DFT results

| crystal | symmetry | case | functional | result |
|---|---|---|---|---|
| cubic Th₆Mg₂₃ | Fm-3m | - | r2SCAN meta-GGA | per-axis rms displacement of Th atoms from equilibrium at 0 K 0.037 Å; per-axis rms displacement of Mg atoms from equilibrium at 0 K 0.063 Å |
| monoclinic ordered Sr₀.₅Ca₀.₅S₃ | C2 | - | r2SCAN + spin-orbit coupling | ratio of electrical conductivity to relaxation time at 600 K without doping 1.5e-05 ×10¹⁸ per Ω m s; ratio of electrical conductivity to relaxation time at 900 K without doping 0.0020 ×10¹⁸ per Ω m s |
| alpha-Ta₅Si₃ | - | 300 K | r2SCAN meta-GGA | frequency at 50% cumulative lattice thermal conductivity for 100 nm grains 82 cm^-1; frequency at 90% cumulative lattice thermal conductivity for 100 nm grains 184 cm^-1 |
| WAl4 | Cm | at 600 K | r2SCAN meta-GGA | third-order force as a percentage of the second-order force for classical thermal displacements 20; percentage share of four-phonon interactions in the scattering of heat-conducting phonons 7; tunnelling contribution as a percentage of thermal conductivity 17 |